DFT results

Calculations on CsSrCO3F in P-6m2 (-2% biaxial strain in the (11-20) plane) with HSE06 yield a calculated bandgap energy of 6.1 eV.

With r²SCAN, we obtain for Ta11Mn in Cmmm an electronic DOS in a window of about ±0.4 eV centered on the Fermi energy of 1.125 states/eV per atom.

Calculations on SiSb in R3m with r²SCAN+rVV10 yield a mean atomic volume of 28 Å³ per atom.

Calculations on SrYMg4Pt2 in Amm2 with MACE-MPA-0 (machine-learned potential) yield a mean atomic volume of 23 Å³ per atom.

With MACE-MPA-0 (machine-learned potential), we obtain for YSc3InN5 in Imm2 (remark: without LO-TO splitting) a highest phonon wavenumber at q = 0 (without LO–TO splitting) of 588 1/cm.

With PBEsol, we obtain for MnFe4Pd4Ni in P4mm a density of 9.830 g/cm^3, a mean nearest-neighbour distance of 2.596 Å, a cell parameter a of 2.662 Å, a lattice parameter c of 18.18 Å and an average of the 12 shortest interatomic distances from the Pd site of 2.654 Å.

With PBEsol, we obtain for Mg4Cd4Te3SSe4 in P1 a mean atomic volume of 23 Å³ per atom.

With PBEsol+DMFT, we obtain for spinel MgFe2O4 (remark: not the ground state) a largest long-lived d-shell local moment in the paramagnetic state of 4.715 Bohr magnetons and a largest equal-time local magnetic moment of any d shell of 4.741 Bohr magnetons.